Task: estimate the transition-state theory on optB88-vdW//r²SCAN+rVV10 result for the reaction HfCp(OMe)3 → C8H13HfO3* + H* (by C-H scission; HfCp(OMe)3 = (cyclopentadienyl)trimethoxohafnium) at a full inhibitor layer of aniline (bound by aniline → C6H6N* + ½ H2; 2.7 per nm²) on W (110), bare (cell footprint 1.48 nm², gas pressure set to 10 Pa) (remark: not checked against measurements; assumes that the H is carried off; with estimated vibrations).
Answer: log10 of the site-normalized net reaction rate in s⁻¹ at 150 °C, with competing channels neglected -8.9, log10 of the site-normalized net reaction rate in s⁻¹ at 250 °C, with competing channels neglected -8.6 and log10 of the site-normalized net reaction rate in s⁻¹ at 350 °C, with competing channels neglected -8.4

Q: What does rev-vdW-DF2//r²SCAN+rVV10 give for the reaction C3H4F3S* → C3H4F3* + S* at a full inhibitor layer of CF3C2H4SH (bound by CF3C2H4SH → C3H4SF3* + ½ H2; 5.7 per nm²) on Ru (0001), bare (simulation cell cross-section 1.57 nm²) (remark: r2SCAN+rVV10 missed its lab check on layers' densities and losses; the products may lie far above their lowest places)?
A: The reaction energy to the adsorbed products is 0.36 eV.

Task: estimate the rev-vdW-DF2//r²SCAN+rVV10 result for diethylzinc adsorbed on a full inhibitor layer of butanethiol (bound by BuSH → C4H9S* + ½ H2; 5.9 per nm²) on Mo (110), bare (simulation cell cross-section 1.54 nm²) (remark: not checked against measurements).
Answer: non-dissociative adsorption energy (negative if bound) -0.35 eV

Q: What does rev-vdW-DF2//r²SCAN+rVV10 give for MoCl5 adsorbed on a full inhibitor layer of pyridine (bound by pyridine → C5H4N* + H*; 2.0 per nm²) on amorphous MoO3 with 4.1 OH per nm² (a model of molybdenum's native oxide) (1.46 nm² cell) (remark: not checked against measurements; includes a rearrangement of the surface; its electronic state is in doubt; one patch of a glass that a learned potential made)?
A: The non-dissociative adsorption energy (negative if bound) is -1.90 eV.

Q: What does transition-state theory on ωB97M-V//r²SCAN+rVV10 give for (cyclopentadienyl)tris(dimethylamido)hafnium adsorbed on a full inhibitor layer of (dimethylamino)dimethyl(octyl)silane (bound by SiMe2(nOct)(NMe2) + H* → SiC10H23* + C2H7N; 2.8 per nm²), less one molecule per cell, on amorphous SiO2 with 4.1 OH per nm² (1.45 nm² cell, gas at 10 Pa) (remark: not checked against measurements; a better pose may have been missed; one patch of a glass that a learned potential made; the reference layer relaxed to a lower form; the slab has a lower form; with estimated vibrations)?
A: The log10 of the equilibrium fractional coverage by the intact molecule at 250 °C, ignoring reactions is -6.5.

Q: What does transition-state theory on rev-vdW-DF2//r²SCAN+rVV10 give for the reaction Ru(dmpd)* + H2 → RuH* + Hdmpd on Cu2O(100) with 5.6 bridging OH per nm² (a model of copper's native oxide), carrying the product of O-H* + Ru(dmpd)2 → O-Ru(dmpd)* + Hdmpd (cell footprint 1.43 nm², gas pressure set to 10 Pa) (remark: not checked against measurements; the precursor's own reaction is doubtful; the reference surface relaxed to a lower form)?
A: The activation energy from the local Arrhenius slope for gaseous product desorption at 250 °C is 2.58 eV and the log10(k$_{des}$/s⁻¹) of the gaseous product at 250 °C is -4.1.

Task: estimate the r²SCAN+rVV10 result for the reaction [C2H3O2]* + Ta(NMe2)5 → NMe2* + [C2H3O2]Ta(NMe2)4* (Ta(NMe2)5 = pentakis(dimethylamido)tantalum) at a full inhibitor layer of acetic acid (bound by AcOH → C2H3O2* + ½ H2; 5.2 per nm²) on bare cubic TaN(100), distorted (1.54 nm² cell) (remark: not checked against measurements; a structure isn't fully relaxed; from a constrained structure, not a true saddle; the ideal slab's distortion is peculiar to this cell).
Answer: transition-state energy relative to the separated reactants 3.43 eV

Q: What does transition-state theory on r²SCAN+rVV10 give for HfCl4 adsorbed on a full inhibitor layer of imidazole (bound by imidazole → C3H3N2* + ½ H2; 6.1 per nm²) on Cu (111), bare (simulation cell cross-section 1.48 nm²) (remark: not checked against measurements; with estimated vibrations)?
A: The 150 °C rate constant for desorption as the intact molecule, as log10(k/s⁻¹) is 12.3.

Task: estimate the optB88-vdW//r²SCAN+rVV10 result for Si3H8 adsorbed on Si(100)-(2×1), with one Cl on each dimer atom (1.18 nm² cell) (remark: not checked against measurements).
Answer: non-dissociative adsorption energy (negative if bound) -0.46 eV

Q: What does transition-state theory on HSE06-D3(BJ)//r²SCAN+rVV10 (no better than guessing on published processes) give for the initial uptake of tricarbonyl(2,3-dimethylbutadiene)ruthenium with no inhibitor on Si(100)-(2×1), with one OH and one H on each dimer, and every OH on the same side of the row versus methylated amorphous SiO2 (a model of SiOCH), with 2.8 Si-CH3 and 1.4 OH per nm² (gas-phase precursor at a pressure of 10 Pa) (remark: r2SCAN+rVV10 missed its lab check on sticking probabilities; first steps on ideal surfaces, not a film's selectivity; one patch of a glass that a learned potential made; the limits are for a further step that takes 1 s or no time; the slab may have a lower form; this approach missed its lab check on selectivity; uptake on SiOCH may be too low)?
A: The lower limit of log10 of the uptake rate on hydroxylated Si over that on SiOCH (250 °C) is -2.9, the lower limit of log10 of the uptake rate on hydroxylated Si over that on SiOCH (350 °C) is -3.1, the upper limit of log10 of the uptake rate on hydroxylated Si over that on SiOCH (250 °C) is 1.7 and the upper limit of log10 of the uptake rate on hydroxylated Si over that on SiOCH (350 °C) is 2.6.

Q: What does transition-state theory on optB88-vdW//r²SCAN+rVV10 give for the reaction [C4H9O3P]H* + Hf(NMe2)4 → [C4H9O3P]Hf(NMe2)3* + HNMe2 (Hf(NMe2)4 = tetrakis(dimethylamido)hafnium) at a full inhibitor layer of butylphosphonic acid (bound by BuPO3H2 → PC4H10O3* + H*; 2.8 per nm²) on wurtzite CoO(0001) with 5.7 bridging OH per nm² (a model of cobalt's native oxide) (1.40 nm² cell, gas at 10 Pa) (remark: not checked against measurements; a chelated product may be lower; a surface atom is drawn up, over an unknown barrier; an upper limit; this method nearly closes the oxide's gap; with estimated vibrations)?
A: The activation energy from the local Arrhenius slope for gaseous product desorption at 250 °C is 0.73 eV and the log10(k$_{des}$/s⁻¹) of the gaseous product at 250 °C is 9.8.

Task: estimate the r²SCAN+rVV10 result for the reaction O-H* + HfCl4 → O-HfCl3* + HCl at a full inhibitor layer of benzotriazole (bound by benzotriazole + OH* → C6H4N3* + H2O; 4.2 per nm²), less one molecule per cell, on OH-terminated amorphous HfO$_2$ (6.7 OH nm⁻²) (simulation cell cross-section 1.19 nm²) (remark: not checked against measurements; an unconfirmed saddle; one patch of a glass that a learned potential made).
Answer: transition-state energy relative to the separated reactants -0.08 eV, barrier height measured from the adsorbed state 1.05 eV and E$_{TS}$(inhibited) − E$_{TS}$(uninhibited), each at its best site 1.56 eV

Task: estimate the transition-state theory on r²SCAN+rVV10 result for H2 adsorbed on amorphous Si3N4 with 4.3 NH2 and 4.3 NH per nm², carrying the product of N-H* + MoO2(acac)2 → N-MoO2(acac)* + Hacac (2.33 nm² cell, gas at 10 Pa) (remark: not checked against measurements; one patch of a glass that a learned potential made; the precursor's own reaction is doubtful; the reference surface relaxed to a lower form; the slab has a lower form).
Answer: log10 of the equilibrium fractional coverage by the intact molecule at 250 °C, ignoring reactions -7.4

Q: What does r²SCAN+rVV10 give for the reaction Ge-H* + MoOCl4 → Ge-Cl* + MoHOCl3 on (2×1)-reconstructed Si$_{0.5}$Ge$_{0.5}$(100) with each dimer atom capped by one H (simulation cell cross-section 1.22 nm²) (remark: this method missed its lab check on barriers; an electron probably moves on adsorption; one random arrangement of the alloy)?
A: The barrier height measured from the adsorbed state is 0.88 eV.

Q: What does transition-state theory on rev-vdW-DF2//r²SCAN+rVV10 give for tricarbonyl(trimethylenemethane)ruthenium adsorbed on a full inhibitor layer of 3-hexyne (bound by hexyne → C6H9* + ½ H2; 3.0 per nm²) on Pt (111), bare (cell footprint 1.67 nm², gas pressure set to 10 Pa) (remark: not checked against measurements; with estimated vibrations)?
A: The log10 of the equilibrium fractional coverage by the intact molecule at 250 °C, ignoring reactions is -9.2.

Task: estimate the optB88-vdW//r²SCAN+rVV10 result for the reaction Si2Cl6 → Si(SiCl3)Cl2* + Cl* at a full inhibitor layer of butanethiol (bound by BuSH → C4H9S* + ½ H2; 5.6 per nm²) on clean TiN(100) (simulation cell cross-section 1.78 nm²) (remark: not checked against measurements; from a constrained structure, not a true saddle; the reference layer relaxed to a lower form).
Answer: transition-state energy relative to the separated reactants 3.03 eV, barrier height measured from the adsorbed state 3.57 eV and E$_{TS}$(inhibited) − E$_{TS}$(uninhibited), each at its best site 5.89 eV

Task: estimate the transition-state theory on rev-vdW-DF2//r²SCAN+rVV10 result for tetrakis(tert-butoxo)hafnium adsorbed on amorphous Si$_2$N$_2$O functionalized with NH$_2$ at 1.7/nm², OH at 3.4/nm² and NH at 3.4/nm² (simulation cell cross-section 1.18 nm²) (remark: not checked against measurements; a lower, reacted state exists; crowded by its periodic images; one patch of a glass that a learned potential made; the slab has a lower form).
Answer: 150 °C rate constant for desorption as the intact molecule, as log10(k/s⁻¹) 11.4

Q: What does transition-state theory on optB88-vdW//r²SCAN+rVV10 give for dimethylbis(methylcyclopentadienyl)hafnium adsorbed on amorphous-like RuO$_2$ layer on Ru(0001) with 3.8 surface OH per nm² (modelling Ru's native oxide) (cell footprint 1.57 nm², gas pressure set to 10 Pa) (remark: not checked against measurements; its electronic state is in doubt; one patch of a glass that a learned potential made)?
A: The log10 of the equilibrium fractional coverage by the intact molecule at 250 °C, ignoring reactions is -3.6.

Q: What does rev-vdW-DF2//r²SCAN+rVV10 give for the reaction Ru(chd)(CO)2* + H2 → Ru(chd)(CO)(H2)* + CO (with further changes of bonds) on AlN(0001), with NH2 on three in four of the top Al atoms and NH3 on the rest, carrying the product of Ru(chd)(CO)3 → Ru(chd)(CO)2* + CO (simulation cell cross-section 1.00 nm²) (remark: not checked against measurements; the polar slab has an unscreened field; the reference surface relaxed to a lower form; the surface rearranged as it relaxed)?
A: The reaction energy to the adsorbed products, relative to the separated reactants is 1.41 eV, the overall energy change of reaction from isolated reactants to isolated products is 1.59 eV and the energy cost of desorbing the volatile by-product is 0.19 eV.

Q: What does transition-state theory on rev-vdW-DF2//r²SCAN+rVV10 give for the reaction Ru(dmpd)* + H2 → RuH* + Hdmpd on amorphous TiO$_2$ surface with 4.1 OH per nm², after ligand-exchange chemisorption O-H* + Ru(dmpd)2 → O-Ru(dmpd)* + Hdmpd (cell footprint 1.46 nm², gas pressure set to 10 Pa) (remark: not checked against measurements; one patch of a glass that a learned potential made; the precursor's own reaction is doubtful; the product can fall back, so it assumes a further step that takes 1 s; with estimated vibrations)?
A: The log10 of the site-normalized net reaction rate in s⁻¹ at 150 °C, with competing channels neglected is -8.9, the log10 of the site-normalized net reaction rate in s⁻¹ at 250 °C, with competing channels neglected is -9.4, the log10 of the site-normalized net reaction rate in s⁻¹ at 350 °C, with competing channels neglected is -9.8 and the log10 of the site-normalized net reaction rate in s⁻¹ at 450 °C, with competing channels neglected is -10.1.

Q: What does HSE06-D3(BJ)//r²SCAN+rVV10 give for the reaction C2H3O2* + H2 → AcOH + H* at a full inhibitor layer of acetic acid (bound by AcOH + OH* → C2H3O2* + H2O; 3.4 per nm²) on amorphous WO3 with 4.1 OH per nm² (a model of tungsten's native oxide) (1.46 nm² cell) (remark: r2SCAN+rVV10 missed its lab check on layers' densities and losses; one patch of a glass that a learned potential made; other bonds change too; the reference surface relaxed to a lower form)?
A: The overall energy change of reaction from isolated reactants to isolated products is 0.57 eV.

Q: What does optB88-vdW//r²SCAN+rVV10 give for the reaction O-H* + MoO2Cl2 → O-MoO2Cl* + HCl at a full inhibitor layer of octylphosphonic acid (bound by OctPO3H2 → OctPO3H2*; 4.5 per nm²), less one molecule per cell, on amorphous Al2O3 with 7.2 OH per nm² (1.11 nm² cell) (remark: not checked against measurements; from a constrained structure, not a true saddle; one patch of a glass that a learned potential made; the reference layer relaxed to a lower form; the slab has a lower form; the top may be a constrained point on the way into the layer)?
A: The transition-state energy relative to the separated reactants is 0.16 eV.

Q: What does transition-state theory on optB88-vdW//r²SCAN+rVV10 give for HfCl4 adsorbed on hydroxylated rutile SnO$_2$(110) with terminal and bridging OH at 4.7 and 4.7 per nm² respectively (cell footprint 1.29 nm², gas pressure set to 10 Pa) (remark: not checked against measurements; sensitive to the slab's thickness)?
A: The log10 of the equilibrium fractional coverage by the intact molecule at 250 °C, ignoring reactions is 0.0.